Calculated properties

Formula, System, Method, Remark, Result
the aqueous cleavage of the Ge-Ge bond of GeH2(GeH3)-GeH3 (a cluster model of germanium) by HCl, "3 further explicit waters, etchant at 1 mol/L, its parts already together, direct path with no adduct", r2SCAN-D4/SMD//B3LYP-D4, this method missed its lab check, "Gibbs energy change ΔG for forming the prereaction complex from the separated reactants at 25 °C 27.7 kJ mol⁻¹; Gibbs energy of activation Δ‡G at 25 °C referenced to the separated reactants (Ge–Cl bond making, Ge–Ge bond breaking, 2 hydrogen transfers) 143.5 kJ mol⁻¹; ΔG of the product complex vs. separated reactants (25 °C) 31.1 kJ mol⁻¹"
Si–N bond cleavage in the silicon nitride cluster model Si(OH)₃-NH₂ by HF with acetic acid in aqueous solution, "associative mechanism, 3 additional explicit waters, preformed etchant complex at 1 mol/L", LC-ωPBE-D3(BJ)/SMD//B3LYP-D4, this method missed its lab check, "Gibbs energy change ΔG for forming the prereaction complex from the separated reactants at 25 °C -13.0 kJ mol⁻¹; relative Gibbs energy of TS1 (Si-F formation, 25 °C, separated reactants taken as zero) 1.7 kJ mol⁻¹; Gibbs free energy of the intermediate (adduct) relative to the separated reactants at 25 °C -44.9 kJ mol⁻¹; Gibbs energy of the Si–N cleavage transition state (TS2) at 25 °C measured from the reactants at infinite separation -25.4 kJ mol⁻¹; ΔG of the product complex vs. separated reactants (25 °C) -75.0 kJ mol⁻¹"
the aqueous cleavage of the Si-Si bond of Si(SiH3)(OH)2-SiH3 (a cluster model of silicon) by water (helped by HF), "3 further explicit waters, etchant at 1 mol/L, direct path with no adduct", LC-ωPBE-D3(BJ)/SMD//B3LYP-D4, this method missed its lab check, "Gibbs energy change ΔG for forming the prereaction complex from the separated reactants at 25 °C 25.0 kJ mol⁻¹; Gibbs free energy of TS1 (Si–O formation, Si–Si cleavage and H transfer) relative to the separated reactants at 25 °C 113.3 kJ mol⁻¹; G(intermediate) − G(separated reactants) at 25 °C (bond broken, new group on the center) 110.6 kJ mol⁻¹; Gibbs energy ΔG at 25 °C of transition state 2 (2 hydrogen transfers) referenced to infinitely separated reactants 108.5 kJ mol⁻¹; ΔG of the product complex vs. separated reactants (25 °C) -78.0 kJ mol⁻¹"
reaction in water of the OH⁻ anion with the silicon nitride model compound Si(OH)₃-NHSiF₃ to break the Si–N bond, "with 3 extra explicit water molecules and 1 M etchant, via an associative route", LC-ωPBE-D3(BJ)/SMD//B3LYP-D4, this method missed its lab check, "Gibbs energy change ΔG for forming the prereaction complex from the separated reactants at 25 °C -17.7 kJ mol⁻¹; ΔG at 25 °C from the separated reactants to the first transition state (Si–O bond formation with hydrogen transfer) 43.8 kJ mol⁻¹; Gibbs free energy at 25 °C of adduct intermediate Int1 referenced to the infinitely separated reactants 11.9 kJ mol⁻¹; ΔG of TS2 vs. separated reactants (H transfer, 25 °C) 60.3 kJ mol⁻¹; G(INT2, adduct) − G(separated reactants) at 25 °C 61.0 kJ mol⁻¹; G(TS3, Si-N breaking) − ΣG(isolated reactants) at 25 °C 66.2 kJ mol⁻¹"